{"formula": "monoclinic nickelous oxalate", "sg": "P2₁/c, monoclinic", "xc": "the spin-polarised Bethe-Salpeter equation (on G0W0's levels from HSE06)", "lowest ligand-field (d→d) transition energy in the Bethe-Salpeter approach [eV]": 0.45}
{"formula": "rhombohedral InCr(BO₃)₂", "sg": "R3̄, rhombohedral", "xc": "the spin-polarised Bethe-Salpeter equation (on G0W0's levels from HSE06)", "lowest ligand-field (d→d) transition energy in the Bethe-Salpeter approach [eV]": 1.99}
{"formula": "monoclinic calcium vanadium oxide (Ca₅VO₆)", "sg": "C2/m, monoclinic", "xc": "the spin-polarised Bethe-Salpeter equation (on G0W0's levels from HSE06)", "lowest ligand-field (d→d) transition energy in the Bethe-Salpeter approach [eV]": 1.22}
{"formula": "tetragonal MoO(PO₄)", "sg": "P4/n, tetragonal", "xc": "the spin-polarised Bethe-Salpeter equation (on G0W0's levels from HSE06)", "lowest ligand-field (d→d) transition energy in the Bethe-Salpeter approach [eV]": 1.33}
{"formula": "juangodoyite Na₂Cu(CO₃)₂", "xc": "the spin-polarised Bethe-Salpeter equation (on G0W0's levels from HSE06)", "lowest ligand-field (d→d) transition energy in the Bethe-Salpeter approach [eV]": 1.42}
{"formula": "triclinic copper zinc tungsten oxide (CuZnW₂O₈)", "sg": "P1, triclinic", "xc": "the spin-polarised Bethe-Salpeter equation (on G0W0's levels from HSE06)", "lowest ligand-field (d→d) transition energy in the Bethe-Salpeter approach [eV]": 1.12}
{"formula": "triclinic sodium manganese oxide (Na₂Mn₃O₇)", "sg": "P1̄, triclinic", "xc": "the spin-polarised Bethe-Salpeter equation (on G0W0's levels from HSE06)", "lowest ligand-field (d→d) transition energy in the Bethe-Salpeter approach [eV]": 2.24}
{"formula": "cubic magnesium chromium oxide (Mg₂CrO₄)", "sg": "Fd3̄m, cubic", "xc": "the spin-polarised Bethe-Salpeter equation (on G0W0's levels from HSE06)", "lowest ligand-field (d→d) transition energy in the Bethe-Salpeter approach [eV]": 1.15}